compound  space group  case  functional  remark  result
Al2O3  -  H migration by the interstitial mechanism, θ-phase, charge -1  r2SCAN  this method missed its lab check  [0 1 0] migration barrier 1.33 eV
CdHgMg2Se4  I-42m, tetragonal  point defect Li_{Mg}, growth conditions most conducive to defect formation  r2SCAN+rVV10 with HSE06 band edges  -  formation energy with the Fermi level at midgap 0.39 eV
ClInS4Sb2  C2/m, monoclinic  point defect S_{Cl}, growth conditions most conducive to defect formation  r2SCAN+rVV10 with HSE06 band edges  -  formation energy with the Fermi level at midgap 0.14 eV
Ba3Te2O9  P63/mmc  C on O's site, site 6h at 0.86 0.71 0.25  HSE06  -  (+2/+4) charge transition level above the VBM 1.76 eV; (+2/+4) charge transition level below the CBM 2.73 eV; (+1/+2) charge transition level above the VBM 3.28 eV; (+1/+2) charge transition level below the CBM 1.21 eV